When a neutral Ga-on-P antisite in GaAl3As2SbP (space group Pm) (32-atom cell) is calculated with LDA, the computed widest gap near the Fermi level is 0.284 eV and the computed gap between filled and empty levels is 0.000 eV.
When selenium at the iodine position (next to 2 I) in Cl8 I3 Sb1 (space group P-1, triclinic) (Se doping level: 16.7%) is calculated with HSE06@PBE (remark: doubtful), the computed widest gap near the Fermi level is 0.708 eV.
When a neutral O interstitial in Sc3AlN4 (space group Pm-3m) (32-atom cell) is calculated with r²SCAN, the computed widest gap near the Fermi level is 0.533 eV and the computed gap between filled and empty levels is 0.254 eV.
We ran PBE on chlorine at the oxygen position (site 1 of 4) in Li2 Nb2 O7 Sr1 (space group Cmcm, orthorhombic) (1 out of 14) and found that its computed widest gap near the Fermi level is 2.231 eV and its computed gap between filled and empty levels is 0.000 eV.
We ran HSE06 on WMoSe2Te2 (space group P3m1) and found that its computed widest gap near the Fermi level is 0.972 eV and its computed gap between filled and empty levels is 0.972 eV.
When neutral interstitial nitrogen in chalcopyrite magnesium silicon nitride (32-site supercell) is calculated with PBE0, the computed widest gap near the Fermi level is 3.118 eV, the computed gap between filled and empty levels is 3.118 eV, the net spin moment of the cell is 1 μB and the largest spin moment on one atom is 0.464 μB. As measured, undoped MgSiN2 (Pna21) has a band gap of 5.6 eV (X-ray emission and absorption).
When C5 Hf2 Si3 (space group P3m1, trigonal) is calculated with HSE06@PBE, the computed widest gap near the Fermi level is 2.059 eV and the computed gap between filled and empty levels is 2.059 eV.
When a neutral oxygen-site vacancy (site 2 of 3) in ditantalum pentoxide (space group Cmmm, orthorhombic) (biaxially strained by -1% in the (001) plane, cell of 28 atoms) is calculated with HSE06@PBE, the computed widest gap near the Fermi level is 2.374 eV and the computed gap between filled and empty levels is 1.679 eV. Experimentally, undoped Ta2O5 (orthorhombic) has a band gap of 4.1 eV.
We ran HSE06@PBE on a neutral oxygen-site vacancy (next to 2 Mg and 2 Zr) in Mg2 O4 Zr1 (space group Imma, orthorhombic) (28-site supercell) and found that its computed widest gap near the Fermi level is 2.971 eV and its computed gap between filled and empty levels is 2.176 eV.
When a neutral hafnium-site vacancy in hafnium zirconate (space group Pmmn, orthorhombic) (48-site supercell) is calculated with PBE, the computed widest gap near the Fermi level is 3.951 eV and the computed gap between filled and empty levels is 0.000 eV.
We ran PBEsol0 on Sc2O3 (space group P-3m1) and found that its computed widest gap near the Fermi level is 5.887 eV and its computed gap between filled and empty levels is 5.887 eV. In experiments on Sc2O3 (Ia-3), the band gap is 6.0 eV (approximate).
We ran LAK on beta-trigermanium tetranitride and found that its computed widest gap near the Fermi level is 2.963 eV and its computed gap between filled and empty levels is 2.963 eV.
When antimony at the germanium position in rutile germanium(IV) oxide (1 out of 8) is calculated with PBEsol, the computed widest gap near the Fermi level is 0.736 eV and the computed gap between filled and empty levels is 0.000 eV. In the lab, undoped GeO2 (rutile, P42/mnm) shows a band gap of 4.6 eV.
We ran PBE0+D3(BJ)-ATM on moissanite-6H (carborundum) and found that its computed widest gap near the Fermi level is 3.634 eV and its computed gap between filled and empty levels is 3.634 eV. Experiment gives SiC (P63mc) a band gap of 2.86 eV (6H, 298 K, indirect).
We ran PBE0 on a neutral sulfur-site vacancy in Li1 S2 Sb1 (space group C2/c, monoclinic) (32-site supercell) and found that its computed widest gap near the Fermi level is 1.309 eV and its computed gap between filled and empty levels is 1.309 eV.
We ran HSE06@PBE on BNbO4 (space group I41/amd) and found that its computed widest gap near the Fermi level is 4.955 eV and its computed gap between filled and empty levels is 4.955 eV.